Q: What does HSE give for PtNi3S6 (space group R3)?
A: The D(E) averaged from about 0.4 eV below to about 0.4 eV above EF is 0.442 states/eV per atom.

Q: What does HSE give for Pb2Hg2S3Te (space group Amm2)?
A: The theoretical Eg is 1.08 eV.

Q: What does SevenNet-0 (machine-learned potential) give for Na2Ge4O9 (space group #29)?
A: The VRH shear modulus G is 30.97 GPa, the E_VRH is 80.86 GPa, the Poisson's ratio (Hill) is 0.306, the aggregate compressional wave velocity VP is 5.153 km/s, the shear sound speed (polycrystalline) is 2.726 km/s and the Debye temperature from elastic wave velocities is 388.2 K.

Q: What does GGA-PBEsol give for Sc3Pd2Sn4 (space group #174) (remark: without LO-TO splitting)?
A: The highest Γ-point phonon frequency is 190 cm^-1.

Task: estimate the SCAN+rVV10 result for ThTeF2 (space group #59) (remark: doubtful: it includes the strain energy of another functional's geometry).
Answer: E_form -3.29 eV atom⁻¹

Q: What does GGA-PBEsol give for Ti2Cu2WRu3 (space group #99) (lattice parameters set to Ta2Ti2WRu3 values) (remark: doubtful)?
A: The elastic constant C12 is 53.62 GPa.

Task: estimate the HSE result for Ca2CuF8 (space group #12) (+1% (010) biaxial strain).
Answer: maximum spin magnetic moment on a single atom 0.573 μB

Task: estimate the r²SCAN+D3(BJ) result for C23H25NO4 (space group #2).
Answer: lattice constant a 9.486 Å, cell length b 10.28 Å, lattice constant c 11.01 Å, theoretical density 1.287 g cm⁻³, average nearest-neighbor distance 1.147 Å and d_min(H–first shell) 1.026 Å

Task: estimate the PET-OMat-S+D3(BJ) (machine-learned potential) result for LaHfNO2 (space group #74) (at 2.5 GPa).
Answer: volume 13.6 Å^3/atom

Task: estimate the r²SCAN result for Zn7S5Se2 (space group R-3m) (at 4 GPa).
Answer: D(E) averaged from about 0.4 eV below to about 0.4 eV above EF 0.122 states/eV per atom

Q: What does HSE give for LaAlSe2 (space group #8)?
A: The theoretical minimum direct band gap is 1.059 eV and the median optical excitation energy is 4.010 eV.

Task: estimate the GGA-PBEsol result for manganese(II) telluride (MnTe) (space group #216) (-1.5% (111) biaxial strain).
Answer: net magnetic moment μ 2.42 μB per atom

Q: What does GGA-PBEsol give for CaB2Se4 (space group #87)?
A: The elastic constant C13 is 3.94 GPa, the elastic constant C33 is 111.5 GPa, the elastic constant C44 is 3.43 GPa and the Poisson's ratio (Hill) is 0.311.

Task: estimate the PBEsol+DMFT result for TiZr2C2 (space group #71) (+1% (001) biaxial strain).
Answer: highest long-lived on-site d-electron moment in the paramagnetic (PM) phase 0.115 μB, maximum instantaneous local moment of a d shell 1.534 μB and QP mass enhancement 1.076

Task: estimate the r²SCAN-L result for C14H12F4At2N2 (space group #14) (remark: doubtful).
Answer: average electron effective mass 3.08 m_0

Task: estimate the GGA-PBEsol result for CrCu7 (space group Fm-3m).
Answer: net magnetic moment μ 0.51 μB per atom